Calculated properties

monoclinic Y<sub>2</sub>IrSi<sub>2</sub> (space group C2/m), 193Ir Mössbauer spectroscopy by r2SCAN => quadrupole splitting ΔE<sub>Q</sub> of Ir 2.28 mm/s, principal EFG component V<sub>zz</sub> at the Ir site 13.3 ×10²¹ V/m², asymmetry parameter η of the Ir EFG tensor 0.82